DFT results

With HSE06 ΔSCF on r2SCAN+rVV10 geometries, we obtain for a surface Al atom (bonded to 4 O, and to N of the adsorbate; 1.8 Å below the adsorbate-free surface's top heavy atom) beside intact adsorbed Hf(NEtMe)4 on a-Al2O3 (7.2 OH/nm²) (areal coverage of 0.45 per square nanometer) (remark: its lab check passed, but had no case like this; one small patch, and a learned potential made the glass; the surface is metastable, as it has a lower form; at best metastable, as a reacted form is lower) a core-level Al 2p3/2 binding-energy shift (relative to the substrate's own line) of 0.24 eV.